Calculations on an O atom (bonded to 2 In and 1 Ga; 3.84 Å from the defect) at an O vacancy holding one H (charge -1; as H on metal; the missing O was bonded to 1 In, 1 Ga and 1 Zn; nearest metals Zn at 1.6 Å, Ga at 2.1 Å, In at 2.7 Å, In at 3.6 Å and In at 3.7 Å) in amorphous InGaZnO4 of low density (5.24 g/cm³) with LAK on r²SCAN geometries (remark: such values missed their lab check; a learned potential made the glass; metals trap two of the electrons, and in HSE06 such forms are almost never as stable as charge +1; includes a lasting rearrangement of the glass) yield a quadrupole coupling C_Q of ¹⁷O of 4.68 MHz.